BEEF-vdW on rev-vdW-DF2 geometries predicts that an ordered monolayer of the carboxylic acid C13H23F3O2 (R-COOH → RCOO* + H*, R = 12,12,12-trifluorododecyl, H* on a surface anion) on clean rutile TiO2(110) (remark: this kind of calculation missed its lab check; sensitive to the slab's thickness; at one density or more, not every molecule is bonded to the surface; at one density or more, protons moved, so the layer isn't quite the equation's product) has a grafting density giving the lowest per-molecule energy (of 2.61, 3.49 and 3.92) of 2.61 molecules/nm². optB88-vdW on rev-vdW-DF2 geometries gives an ordered monolayer of the phosphonic acid C18H39O3P (R-PO(OH)2 → RPO3H* + ½ H2, R = octadecyl) on bare Cu(110) surface (remark: this kind of calculation missed its lab check) a grafting density giving the lowest per-molecule energy (of 3.19, 3.72 and 4.46) of 4.46 molecules/nm². optB88-vdW on rev-vdW-DF2 geometries gives an ordered monolayer of the carboxylic acid C7H5F9O2 (R-COOH → RCOO* + ½ H2, R = 1H,1H,2H,2H-perfluorohexyl) on bare Ta(110) surface (remark: this kind of calculation missed its lab check; at one density or more, a carboxylate has bent over, and binds through its carbon too) a grafting density giving the lowest per-molecule energy (of 2.61, 3.26 and 3.72) of 3.26 molecules/nm². BEEF-vdW on rev-vdW-DF2 geometries predicts that an ordered monolayer of C6H6O (R-OH → RO* + H*, R = phenyl, H* on a surface anion) on bare β-Ga2O3(010) (remark: this kind of calculation missed its lab check; at one density or more, includes a rearrangement of the surface) has a grafting density giving the lowest per-molecule energy (of 1.46, 2.91 and 4.37) of 1.46 molecules/nm². rev-vdW-DF2 gives an ordered monolayer of the amine C12H27N (R-NH2 → RNH2*, R = dodecyl) on bare Ir(111) surface (remark: this kind of calculation missed its lab check) a grafting density giving the lowest per-molecule energy (of 3.93, 4.49 and 5.24) of 3.93 molecules/nm². r2SCAN+rVV10 on rev-vdW-DF2 geometries predicts that an ordered monolayer of the phosphonic acid C2H7O3P (R-PO(OH)2 → RPO3H* + H*, R = ethyl, H* on a surface anion) on clean wurtzite ZnO(10-10) slab (remark: this kind of calculation missed its lab check; at one density or more, a proton has passed between the heads, so the equation gives their average form; at one density or more, protons moved, so the layer isn't quite the equation's product) has a grafting density giving the lowest per-molecule energy (of 2.39, 2.98 and 3.98) of 2.39 molecules/nm². r2SCAN+rVV10 on rev-vdW-DF2 geometries gives an ordered monolayer of the carboxylic acid C7H6O2 (R-COOH → RCOO* + ½ H2, R = phenyl) on bare Au(111) surface (remark: this kind of calculation missed its lab check; without the herringbone reconstruction) a grafting density giving the lowest per-molecule energy (of 3.43, 3.92 and 4.58) of 4.58 molecules/nm². rev-vdW-DF2 gives an ordered monolayer of C6H6O (R-OH → RO* + H*, R = phenyl, H* on a surface anion) on clean rutile GeO2(110) (remark: this kind of calculation missed its lab check; sensitive to the slab's thickness; at one density or more, protons moved, so the layer isn't quite the equation's product) a grafting density giving the lowest per-molecule energy (of 2.8, 3.74 and 4.2) of 2.80 molecules/nm².